Calculated properties

We ran r²SCAN on Y3O4Cl (Cmcm) (at 300 K) and found that its frequency below which heat is carried (50%) is 98 cm-1 and its frequency below which heat is carried (90%) is 333 cm-1.

When holes in Ag2VO2(AsO4) (P-1) is calculated with HSE06 + SOC (remark: The holes are so heavy that they may hop rather than move in bands, which the calculation assumes), the Seebeck coefficient at 300 K (doping 1e+18 per cm³) is 735 μV/K, the Seebeck coefficient at 300 K (doping 1e+19 per cm³) is 537 μV/K, the Seebeck coefficient at 300 K (doping 1e+20 per cm³) is 339 μV/K and the Seebeck coefficient at 300 K (doping 1e+21 per cm³) is 147 μV/K.

When half-Heusler NiSbTb is calculated with r²SCAN, the rms displacement along one axis at 0 K (Tb) is 0.032 Å, the rms displacement along one axis at 0 K (Ni) is 0.045 Å and the rms displacement along one axis at 0 K (Sb) is 0.034 Å.

We ran r²SCAN on LaZr3F15 (R3m) and found that its electronic permittivity is 2.44, its refractive index is 1.56, its birefringence is 0.002, its reflectance below the gap is 0.048, its electronic polarisability is 21.4 Å³ per formula unit and its highest polar longitudinal frequency is 659 cm-1.

We ran r2SCAN+U on Cl₂Fe₂O₄Sr₃ (No. 139) (at 600 K) and found that its lattice thermal conductivity within one 100 nm grain (a) is 2.2 W/(m K), its lattice thermal conductivity within one 100 nm grain (b) is 2.2 W/(m K) and its lattice thermal conductivity within one 100 nm grain (c) is 0.65 W/(m K).

When CB electrons in Ag₂GeO₃ (No. 36) is calculated with HSE06 + SOC, the Seebeck coefficient at 300 K (doping 1e+18 per cm³) is -364 μV/K, the Seebeck coefficient at 300 K (doping 1e+19 per cm³) is -178 μV/K and the Seebeck coefficient at 300 K (doping 1e+20 per cm³) is -51 μV/K.

We ran r²SCAN on gamma-CaO₆P₂ (remark: signs depend on the cell's orientation) and found that its Pockels coefficient (r13) is -0.11 pm/V, its Pockels coefficient (r62) is -0.10 pm/V, its Pockels coefficient (r33) is 0.07 pm/V and its Pockels coefficient (r31) is 0.05 pm/V.

When the barium strontium bismuth oxide BaSr₃Bi₂O (No. 107) is calculated with r²SCAN (remark: signs depend on the cell's orientation), the second-harmonic coefficient (d31) is 16.7 pm/V and the second-harmonic coefficient (d33) is -14.8 pm/V.

We ran r²SCAN on the barium copper scandium telluride BaCuScTe₃ (No. 63) and found that its rms displacement along one axis (Sc, 0 K) is 5.1 pm, its rms displacement along one axis (Sc, 300 K) is 10.9 pm, its rms displacement along one axis (Cu, 0 K) is 5.4 pm, its rms displacement along one axis (Cu, 300 K) is 13.5 pm, its rms displacement along one axis (Te, 0 K) is 3.9 pm and its rms displacement along one axis (Te, 300 K) is 10.1 pm.

When Bi₂OSe₂ (No. 129) is calculated with HSE06 + SOC, the undoped Seebeck coefficient (300 K) is -252 μV/K, the undoped Seebeck coefficient (600 K) is -140 μV/K and the undoped Seebeck coefficient (900 K) is -93 μV/K.

When Ge₄Mn₂O₁₂Zr (No. 125) is calculated with r2SCAN+U, the rms displacement along one axis at 298 K (Mn) is 0.091 Å, the rms displacement along one axis at 298 K (Zr) is 0.059 Å, the rms displacement along one axis at 298 K (Ge) is 0.064 Å and the rms displacement along one axis at 298 K (O) is 0.081 Å.

We ran r²SCAN on Sr2Al2GeO7 (P21) and found that its elastic constant (C11) is 155 GPa, its elastic constant (C12) is 58.3 GPa, its elastic constant (C13) is 57.5 GPa, its elastic constant (C22) is 186 GPa, its elastic constant (C23) is 74.6 GPa and its elastic constant (C33) is 184 GPa.

When AgBaPS₄ (No. 82) is calculated with r²SCAN (remark: signs depend on the cell's orientation), the second-harmonic coefficient (d31) is 15.2 pm/V and the second-harmonic coefficient (d14) is 13.1 pm/V.

When MnAlIrO6 (P-31c) (at 600 K) is calculated with r2SCAN+U (remark: metallic, and in good metals electrons carry most of the heat; the lattice part leaves out scattering by electrons, so may be too high), the lattice thermal conductivity is 4.5 W/(m K), the isotopically pure lattice thermal conductivity is 4.5 W/(m K), the lattice thermal conductivity in 100 nm grains is 3.8 W/(m K), the lattice thermal diffusivity is 1.1 mm²/s, the isochoric heat capacity is 3.96 MJ/(m³ K) and the heat capacity weighted anharmonic linewidth percent of frequency is 2.8.

We ran r²SCAN on PtAlCrO6 (P42nm) and found that its vibrational free energy (50 K) is 82 meV/atom, its vibrational free energy (100 K) is 82 meV/atom, its vibrational free energy (200 K) is 77 meV/atom, its vibrational free energy (298 K) is 66 meV/atom, its vibrational free energy (600 K) is 0.0 meV/atom and its vibrational free energy (1000 K) is -141 meV/atom.

When the barium silver sulfide BaAg₂S₂ (No. 164) is calculated with r²SCAN, the highest polar longitudinal frequency is 243 cm-1.

We ran HSE06 + SOC on free holes in Ba₂NSbZn (No. 11) and found that its highest power factor over relaxation time (300 K) is 10 ×10¹⁰ W/(m K² s), its highest power factor over relaxation time (600 K) is 23 ×10¹⁰ W/(m K² s) and its highest power factor over relaxation time (900 K) is 33 ×10¹⁰ W/(m K² s).

We ran r²SCAN on CoMnCr4S8 (F-43m) and found that its vibrational free energy (50 K) is 46 meV/atom, its vibrational free energy (100 K) is 44 meV/atom, its vibrational free energy (200 K) is 33 meV/atom, its vibrational free energy (298 K) is 13 meV/atom, its vibrational free energy (600 K) is -90 meV/atom and its vibrational free energy (1000 K) is -285 meV/atom.

We ran r2SCAN+rVV10 on In₂(C₂O₄)(SeO₃)₂·4H₂O (No. 2) and found that its mean on site force constant (In) is 254 N/m, its mean on site force constant (H) is 251 N/m, its mean on site force constant (C) is 886 N/m, its mean on site force constant (Se) is 557 N/m and its mean on site force constant (O) is 385 N/m.

When delta-Y2S3 (P21/m) (at 300 K) is calculated with r²SCAN, the frequency below which heat is carried in 100 nm grains (50%) is 61 cm-1 and the frequency below which heat is carried in 100 nm grains (90%) is 140 cm-1.

We ran r2SCAN + SOC on free holes in Cu₂SSe₃SiZn (No. 8) (remark: The undoped crystal's own electrons and holes change the coefficient by 10 μV/K or more up to 10¹⁸ per cm³ at 900 K, and the second set's often at heavier doping and lower temperature too. Those values hang on the gap, and on giving electrons and holes the same relaxation time. r2SCAN usually makes a gap too narrow. HSE06 gives these bands a gap of 1.75 eV) and found that its highest power factor over relaxation time (with a coefficient of at least 100 microvolt per K, 300 K) is 12 ×10¹⁰ W/(m K² s).

When the Cs-Pb compound CsPb (No. 142) (at 300 K) is calculated with r²SCAN, the lattice thermal conductivity within one 100 nm grain (a) is 0.16 W/(m K), the lattice thermal conductivity within one 100 nm grain (b) is 0.16 W/(m K) and the lattice thermal conductivity within one 100 nm grain (c) is 0.17 W/(m K).

We ran HSE06 + SOC on CB electrons in scandium niobium oxide Sc₁₁Nb₃O₂₄ (No. 1) (remark: The electrons are so heavy that they may hop rather than move in bands, which the calculation assumes) and found that its highest power factor over relaxation time (300 K) is 3.2 ×10¹⁰ W/(m K² s), its highest power factor over relaxation time (600 K) is 3.0 ×10¹⁰ W/(m K² s) and its highest power factor over relaxation time (900 K) is 2.5 ×10¹⁰ W/(m K² s).

We ran r2SCAN + SOC on CB electrons in O₆Sb₂U (No. 12) (remark: The undoped crystal's own electrons and holes change the coefficient by 10 μV/K or more up to 10¹⁹ per cm³ at 900 K, and the second set's often at heavier doping and lower temperature too. Those values, of which some even have their sign reversed, hang on the gap, and on giving electrons and holes the same relaxation time. r2SCAN usually makes a gap too narrow. HSE06 gives these bands a gap of 2.43 eV; The electrons are so heavy that they may hop rather than move in bands, which the calculation assumes) and found that its highest power factor over relaxation time (300 K) is 3.7 ×10¹⁰ W/(m K² s), its highest power factor over relaxation time (600 K) is 2.5 ×10¹⁰ W/(m K² s) and its highest power factor over relaxation time (900 K) is 2.0 ×10¹⁰ W/(m K² s).